DFT results

HSE06 on r2SCAN geometries predicts that an H atom (neighbours Ga at 1.70 Å (which has 5 O), Zn at 1.79 Å (3 O); nearest O at 2.60 and 2.60 Å) at interstitial H (charge -1; as H on metal; nearest metals Ga at 1.7 Å, Zn at 1.8 Å, Ga at 2.9 Å, Zn at 2.9 Å and Ga at 3.2 Å) in am-InGaZnO<sub>4</sub> (remark: such values missed their lab check, which had only other elements; a learned potential made the glass; usually not the lowest form at this charge) has a quadrupole coupling C_Q of ²H of 0.064 MHz and a field-gradient asymmetry η of 0.23.